{"formula": "Ga-Zn-O in the amorphous phase (Ga:Zn at. ratio 2:1)", "case": "O atom (of those within 4 Å) whose 1s level changes most at an O vacancy (charge 0)", "xc": "r²SCAN with half a core hole", "remark": "such values missed their lab check; a learned potential made the glass; some sites include a lasting rearrangement of the glass", "13-site mean of the normalised first moment M_1/M_0 of the O K-edge XAS for absorbers bonded to 3 Ga (528–548 eV integration window, 1 eV broadening, calibrated against the measured ZnO peak) [eV]": 539.19, "mean O K-edge absorption centroid energy of the 3 O atoms bonded to 1 Ga and 3 Zn (window 528–548 eV, broadening 1 eV, energy scale calibrated to the measured peak of ZnO) [eV]": 538.70, "O K-edge XAS onset shift vs. the same atom without the defect (mean of 32 sites) [eV]": -0.43, "displacement of the oxygen K-edge absorption threshold energy from the same atom's defect-free value, minimum over 32 sites [eV]": -1.41, "highest value over 32 sites of the oxygen K-edge X-ray absorption onset shift, referenced to the same atom without the defect [eV]": 0.45, "standard deviation (1σ) of the O K-edge absorption onset shift over 32 sites [eV]": 0.44}